AlGa3P4 (P-43m), I(P), ordered phase of the alloy; DFT-r2SCAN; net atomic charge of I from Bader analysis, defect charge state +2: -0.52 e; net atomic charge of I from Bader analysis, defect charge state 0: -0.59 e